InGaZnO4 (P2/m), W at the In position paired with a Zn vacancy (W_In–V_Zn), Ga and Zn ordered in rows, charge 0, spin 1/2, on the In site with 6 O at a mean 2.19 Å, about C1 symmetry, nucleus: W with 7 O at 1.87 to 2.60 Å, part of the defect and with the most spin / HSE06 (remark: transition-metal guests' couplings missed their lab check; sensitive to the k-mesh; much of the isotropic part may be the PAW potential's error; the PAW potential made test molecules' isotropic parts too large; the orbital term is left out, and may be large; the isotropic part lacks core polarization; in a test radical the isotropic part was over 25% off the all-electron value) / smallest-magnitude principal value of A(¹⁸³W) -106 MHz / ¹⁸³W hyperfine tensor principal value of intermediate magnitude -152 MHz / A(¹⁸³W) principal value (largest in magnitude) -230 MHz